Computed values

DFT-r2SCAN run on Li2Cu2PuSe4 (C2/m) finished: volume = 20.8 Å3/atom
DFT-r2SCAN run on HfZrTa2Si2 (I4mm) finished: volume = 17.9 Å3/atom